{"formula": "interstitial H in a-InGaZnO₄ at a reduced density of 4.75 g/cm³", "case": "mean over samples", "xc": "DD-PBE0", "remark": "a learned potential made the glass; the activation energy is too high, to judge by measurements", "migration energy for long-range transport measured from the global-minimum site, charge state +1 [eV]": 1.65}